Simulation summary

monoclinic HfO2 in P21/c, Nb on Hf's site next to Y on Hf's site, charge -1, spin 1/2, about C1 symmetry, nucleus: O with 1 Hf at 2.01 Å, 1 Nb at 2.02 Å and 1 Y at 2.27 Å, 2.02 Å from the atom with the most spin; PBEsol on HSE06 geometries; ¹⁷O isotropic hyperfine coupling constant: 4.47 MHz; A_dip(¹⁷O) (A∥ = A_iso + 2A_dip): -4.41 MHz; e²qQ/h for ¹⁷O: -1.60 MHz; atomic spin population (Voronoi partitioning): 0.042 electrons
wurtzite GaN in P63mc, Ni on Ga's site, charge -1, 2 unpaired electrons, no free-carrier scattering, 1e20 defects/cm³, averaged over directions; r2SCAN + T-matrix and Boltzmann transport (remark: this method missed its lab check on dopants that give free carriers; the defect's scattering is probably a little low; leaves out scattering by the defect's spin or reorientation); κ_L (300 K, boundary MFP 20 nm): 17.9 W m⁻¹ K⁻¹; κ_L (300 K, boundary MFP 100 nm): 42.2 W m⁻¹ K⁻¹; κ_L (300 K, boundary MFP 1000 nm): 80.4 W m⁻¹ K⁻¹
bare β-Ga2O3 (010) surface, Cl atom (in Cl4Si2; bonded to Si; one of 4 alike) of reacted Si2Cl6 (split into Cl4Si2 (on O) and 2 × Cl (on Ga)), coverage 0.73 per nm²; HSE06 ΔSCF on r2SCAN+rVV10 geometries (remark: not checked against measurements; the surface is metastable, as it has a lower form; other products may be lower); Cl 2p3/2 binding energy shift relative to Cl bonded to Si in gas-phase Si2Cl6: -1.48 eV
(50-53)-twin boundary in WC-prototype TaN; DFT (r2SCAN) (remark: a lower structure may exist); largest cavity radius, center to nearest nucleus: 2.43 Å
β-Si3N4(0001) with 6.0 surface NH2 and 6.0 surface NH species per square nanometre, reaction N-H* + CoCp(CO)2 → N-Co(CO)2* + CpH (first ligand exchange), 1.50 nm² cell; HSE06-D3(BJ)//r2SCAN+rVV10 (remark: not checked against measurements); adsorption energy before reaction, E(adsorbed) − E(separated): -0.58 eV; E_rxn (separated products vs. separated reactants): 1.67 eV; overall reaction energy at the best site found, separated reactants to separated products: 0.62 eV; reaction energy to the adsorbed product state, referenced to the separated reactants, before desorption: 1.42 eV; energy required to desorb the gaseous product: 0.25 eV
HfC in Fm-3m, In migration by the vacancy mechanism, on Hf's site, paired with a vacancy of Hf; RPBE on r2SCAN geometries (remark: not checked against measurements; a lower resting form isn't counted; a lower path may be missing; activation energies built on it missed their lab check); E_m (3D): 4.93 eV; highest saddle-point energy for solute jumps, relative to the most stable solute–vacancy pair: 2.91 eV
rutile GeO2 in P42/mnm, Cd on Ge's site, charge 0, spin 1, about D2h symmetry, nucleus: Ge with 6 O at 1.84 to 1.93 Å, 2.94 Å from the atom with the most spin, mean of 2 alike; PBEsol on HSE06 geometries (remark: not a gapped ground state in this method); ⁷³Ge NQCC (eQV_zz/h): -25.7 MHz; atomic spin population (Voronoi partitioning): -0.001 electrons
B substituting for Si at the Σ9 (221)[1-10] symmetric tilt grain boundary in diamond-cubic Si, charge 0, one solute atom per 1.33 nm²; DFT-PBEsol (remark: not checked against measurements; its zero is rough, as the thin grains aren't like the bulk; a carrier is delocalized, so it depends on the cell's size); energy change on moving the solute from a substitutional site in bulk Si to the most stable segregation site: -0.16 eV
the reaction (CH3)3CNH2* → CH3C(CH2)(CH3)NH2* + H* on Rh(111) precovered with 6.0 Cl per nm², 1.01 nm² cell; harmonic transition-state theory on optB88-vdW//rev-vdW-DF2 (remark: the same calculation in rev-vdW-DF2 missed its lab check on clean surfaces' barriers; the barrier may be too high, as the path starts above the reactants' lowest state; may be too fast, as any rise to the separated fragments isn't counted); base-10 logarithm of the forward reaction rate constant in s⁻¹ at 200 °C: 4.9; base-10 logarithm of the forward reaction rate constant in s⁻¹ at 300 °C: 6.3; base-10 logarithm of the forward reaction rate constant in s⁻¹ at 400 °C: 7.2
Ge(100)-(2×1) passivated with one F per dimer atom (two per dimer), etch step (*Ge)GeF3 + Br(g) → *Ge• + GeBrF3(g) (Br• breaking the last Ge-Ge back bond; once the site has reacted with 2 F2), 1.28 nm² cell; HSE06-D3(BJ)//r2SCAN+rVV10 with a ωB97M-V cluster correction (remark: r2SCAN+rVV10 missed its lab check on barriers; a barrierless path may exist; any barrier to the etchant's arrival is left out; its electronic state is in doubt; other bonds change too; semilocal DFT tends to lower or remove radicals' barriers; the saddle covers only a later part of the step; the saddle covers only part of the step); E_a,rev (from the adsorbed products): 0.50 eV
nitrogen on oxygen's site with extra fluorine near the interface of amorphous SiO2 on amorphous InGaZnO4, model 2, 3.5 Å into the amorphous InGaZnO4 from interface 1; DFT (r2SCAN) (remark: one site in one model; a metastable level in HSE06; the glass itself may hold the carrier; includes a wider rearrangement of the stack; its depth differs with its charge; the same calculation in HSE06 missed its lab check); E(0/-1) − E_V, with E_V of amorphous InGaZnO4: 1.23 eV
a-InZnO (In:Zn = 2:1), O atom (bonded to 3 In and 1 Zn; 3.05 Å from the defect) at interstitial H (charge -1; as a hydroxyl; nearest metals In at 2.4 Å, In at 2.5 Å, In at 2.6 Å, Zn at 2.6 Å and In at 2.9 Å); LAK on r2SCAN geometries (remark: such values missed their lab check; a learned potential made the glass; the structure isn't a minimum in HSE06; it may ionize in a larger cell; metals trap two of the electrons, and in HSE06 such forms are almost never as stable as charge +1; includes a lasting rearrangement of the glass); ¹⁷O quadrupolar coupling constant C_Q: 2.39 MHz